First-principles data

- MnCu2Ag2ZnAl2 [P4/mmm], 2 + 2 superlattice: DFT (PBEsol) ρ$_{calc}$ 7.655 g cm⁻³, mean nearest-neighbor separation 2.616 Å, cell length a 4.071 Å, cell parameter along the c axis 13.54 Å, average distance from Cu to its 12 nearest neighbors 2.655 Å, average distance from Ag to its 12 nearest neighbors 2.798 Å
- In$_{4}$Sb [P$\bar{3}$m1, #164]: DFT (r2SCAN) (remark: doubtful: differences from other cells or methods may come from unequal k-meshes, smearings or other settings) D(E) averaged from about 0.4 eV below to about 0.4 eV above E$_{F}$ 0.440 states/eV per atom
- TiMnCoGa [F-43m]: MACE-MPA-0 (machine-learned potential) mean atomic volume 12.7 Å³ per atom
- CoRu2Sb [P4/mmm]: DFT (LDA) (remark: not the ground state) D(E) averaged from about 0.4 eV below to about 0.4 eV above E$_{F}$ 1.419 states/eV per atom, spin polarisation near the Fermi level -33.33 %, maximum atom-resolved spin moment 0.978 μB
- CoNiGa$_{2}$ [P4/mmm, #123], 3 + 3 superlattice: mBEEF D(E) averaged from about 0.4 eV below to about 0.4 eV above E$_{F}$ 0.455 states/eV per atom, spin polarisation near the Fermi level 5.08 %, maximum atom-resolved spin moment 0.731 μB
- Ti6SnPb [P-3], 3 + 3 superlattice: hybrid DFT (HSE06) ΔH$_{f}$ -0.19 eV atom⁻¹
- Fe$_{2}$PtNi$_{3}$ [P4/mmm, #123]: OFR2 D(E) averaged from about 0.4 eV below to about 0.4 eV above E$_{F}$ 1.000 states/eV per atom, spin polarisation near the Fermi level -45.19 %, maximum atom-resolved spin moment 2.763 μB
- TaW [Pm$\bar{3}$m, #221]: r2SCAN+SOC mean atomic volume 16.7 Å³ per atom
- Mg$_{2}$TaPt$_{3}$ [P4/mmm, #123]: DFT (PBEsol) D(E) averaged from about 0.4 eV below to about 0.4 eV above E$_{F}$ 0.409 states/eV per atom
- VSnO4 [P-421m], 2 + 2 superlattice: optB86b-vdW+SOC maximum atom-resolved spin moment 0.990 μB, largest orbital moment magnitude on any atom 0.026 μB
- Ir$_{2}$Co$_{2}$SiGe [P4mm, #99], 1 + 1 superlattice: DFT (PBEsol) ΔH$_{f}$ -0.27 eV atom⁻¹
- ordered In$_{0.5}$Ga$_{0.5}$P [P3m1, #156], 1 + 1 superlattice: DFT (LDA) Debye temperature Θ$_{D}$ from the average sound velocity 352.1 K
- Ti$_{2}$MoRu$_{4}$Ag [P4/mmm, #123]: PET-MAD-S 1.6 (machine-learned potential) polycrystalline shear modulus in the Voigt-Reuss-Hill approximation 89.49 GPa, Young's modulus E in the Hill approximation 232.8 GPa, elastic modulus C$_{11}$ 329.6 GPa, elastic modulus C$_{12}$ 149.7 GPa, elastic modulus C$_{13}$ 122.3 GPa, elastic modulus C$_{33}$ 310.2 GPa
- AlB$_{2}$ [P6/mmm, #191]: hybrid DFT (HSE06) mean atomic volume 8.5 Å³ per atom
- NiPtAu$_{2}$Ag$_{4}$ [Pm, #6], 1 + 1 superlattice: r2SCAN+rVV10 D(E) averaged from about 0.4 eV below to about 0.4 eV above E$_{F}$ 0.528 states/eV per atom
- ordered GaTe$_{0.5}$Se$_{0.5}$, 2D sheet, two layers, turned 180°, Se over a hollow: HSEsol (remark: doubtful) ionization energy 5.31 eV
- SrCaPd$_{2}$Ga [C2, #5], 1 + 1 superlattice: PET-OMat-S (machine-learned potential) ΔH$_{f}$ -0.72 eV atom⁻¹
- W2B3 [Cmcm]: r2SCAN+SOC (remark: doubtful: it includes the strain energy of another functional's geometry) ΔH$_{f}$ -0.16 eV atom⁻¹
- TaMoVCrC$_{2}$ [Pm, #6], 1 + 1 superlattice: DFT (PBEsol) ΔH$_{f}$ -0.36 eV atom⁻¹
- ZrGeO$_{4}$ [Cmmm, #65]: DFT (PBEsol) maximum phonon frequency at Γ (simulation cell) 781.0 cm^-1, directional harmonic mean hole mass ⟨1/m$_{h}$*⟩⁻¹ 1.699 m₀
- Ge2SnPbC2 [Pmm2], 2 + 2 superlattice: DFT (LDA) (remark: doubtful: the cells may differ in a second way, such as a distortion that only some of them made, so their differences needn't come from the stated change) D(E) averaged from about 0.4 eV below to about 0.4 eV above E$_{F}$ 0.292 states/eV per atom
- MoNi3Cu4 [P-4m2]: MS1 magnetic moment per atom 0.20 μB per atom
- Zr6CN2 [P-31m]: hybrid DFT (HSE06) D(E) averaged from about 0.4 eV below to about 0.4 eV above E$_{F}$ 0.608 states/eV per atom
- Ga$_{2}$VPO$_{8}$ [P$\bar{4}$, #81], 1 + 1 superlattice: DSH calculated band-gap energy 8.20 eV